Simulation summary

compound & symmetry & method & plasma frequency [eV] & rms band velocity at the Fermi level [×10⁵ m/s] & interconnect figure of merit ρλ [×10⁻¹⁶ Ω m²] & minimum plasma frequency [eV] & maximum plasma energy ħω_p [eV] & figure of merit ρλ along the optimal transport axis [×10⁻¹⁶ Ω m²] \\
\hline
monoclinic Sr3IrSn3 & C2/m & r2SCAN & 2.50 & 3.63 & 33.1 & 1.24 & 3.78 & 15.0 \\